- Hf2TiTe6 [C2/m, monoclinic]: r2SCAN+D3(BJ) formation enthalpy -0.92 eV per atom
- V9W4 [R-3m]: HSE calculated bandgap energy 0.00 eV
- alpha-NiMoO4, +1.6% biaxial strain in the (001) plane: r²SCAN magnetic moment 0.33 μB per atom
- Cu5In2Sn [I4/mmm, tetragonal]: r²SCAN formation enthalpy 0.15 eV per atom
- USn [Pm-3m, cubic]: optB86b-vdW electronic DOS in a window of about ±0.2 eV centered on the Fermi energy 2.538 states/eV per atom, mean Fermi speed 1.483 10⁵ m/s, spin polarisation in the vicinity of the Fermi level 67.12 %, maximum atom-resolved spin moment 2.643 μB, energy relative to the P4/mmm phase 100.6 meV atom⁻¹
- Rb2PdH6 [Fm-3m], -1% biaxial strain in the (001) plane: mBJ (remark: doubtful) CBM effective mass 1.09 m_0
- HfPdNi2Si4 [Pm, monoclinic], +2.4% uniaxial strain along [001]: GGA-PBEsol electronic DOS in a window of about ±0.2 eV centered on the Fermi energy 0.435 states/eV per atom, energy difference ΔE with respect to the unstrained lattice 0.639 meV atom⁻¹, uniaxial stress (tension positive) 0.069 GPa
- Y3MnAl3SiGe [P-6, hexagonal], spins alternating (10-11) planes: HISS calculated bandgap energy 0.00 eV